First-principles data

When monoclinic Sr₂AlGeP [#11] is calculated with AM05 (remark: doubtful: it includes the strain energy of another functional's geometry), the heat of formation is -0.7 eV atom⁻¹.

We ran AM05 on the (110) surface of tetragonal Sc₃RuPd₂ [#123] (9.1 Å thick layer) and found that its density of states N(E) averaged over approximately EF ± 0.2 eV is 0.663 states/eV per atom.

When monoclinic TiTaO₄ [#14] is calculated with DFT-r2SCAN (remark: doubtful: the gap is so narrow that the bands may be crossed or inverted), the theoretical electronic band gap is 0.0 eV.

When orthorhombic CaCu₂Pd₂Zn₂ [#44] is calculated with optB88-vdW, the density of states N(E) averaged over approximately EF ± 0.4 eV is 0.290 states/eV per atom.

When the (100) surface of Y5SiSe4 [I4/m] (13.6 Å film) is calculated with DFT (LDA) (remark: doubtful), the density of states N(E) averaged over approximately EF ± 0.2 eV is 0.495 states/eV per atom.

When the (100) surface of monoclinic SrGeV₂O₈ [#12] (4.2 Å thick layer) is calculated with DFT-HSE06, the specific surface energy is 1.8 J m-2.

We ran DFT-PBEsol on a neutral antimony vacancy (site 1 of 2) in triclinic In₂AsSb [#1] (32-atom host supercell) (remark: doubtful) and found that its total spin moment ms of the cell is 0.493 Bohr magnetons and its highest spin magnetic moment among all atomic sites is 0.055 Bohr magnetons.

When CoPd2Al3 [P4/mmm] is calculated with PET-OMat-S (machine-learned potential), the K0 is 153 GPa.

When a neutral aluminum antisite on the indium site (site 2 of 3) in monoclinic In₃Ga₄AlSb₈ [#8] (48-atom host supercell) is calculated with PBE0, the theoretical maximum bandgap in the neighbourhood of the Fermi energy is 0.930 eV and the theoretical gap between the highest occupied and lowest unoccupied levels is 0.930 eV.

We ran DFT-HSE06 on the (101̄0) surface of rhombohedral W₂Co₃Ni₃ [#155] (5.8 Å thick layer) and found that its theoretical electronic band gap is 0.0 eV.

We ran DFT-r2SCAN on tetragonal RhNiCu₂ [#119] and found that its elastic stiffness constant C12 is 167.9 GPa, its elastic stiffness constant C13 is 173.0 GPa, its elastic stiffness constant C33 is 253.1 GPa, its elastic stiffness constant C44 is 106.5 GPa, its highest spin magnetic moment among all atomic sites is 0.806 Bohr magnetons and its ν (Hill average) is 0.342.

When the (100) surface of orthorhombic CsH₂I [#59] (10.8 Å thick layer) is calculated with PBEsol+D3(BJ), the absorptance of the freestanding film at 589 nm is 0.000 % and the absorptance of the freestanding film at 193 nm is 14.22 %.

We ran optB86b-vdW on the (001) surface of monoclinic MgRuO₄ [#13] (10.1 Å thick layer) and found that its workfunction is 5.9 eV.

When a neutral calcium vacancy in trigonal Ca₃AuAl₃Ge₂ [#157] (27-atom host supercell) is calculated with DFT-PBEsol, the density of states N(E) averaged over approximately EF ± 0.4 eV is 0.300 states/eV per atom.

When the (010) surface of MgCd2S3 [Immm] (10.7 Å film) is calculated with DFT-HSE06, the specific surface energy is 0.3 J m-2.

When orthorhombic In₂GaP₂Sb [#44] is calculated with DFT-HSE06, the theoretical maximum bandgap in the neighbourhood of the Fermi energy is 1.036 eV and the theoretical gap between the highest occupied and lowest unoccupied levels is 1.036 eV.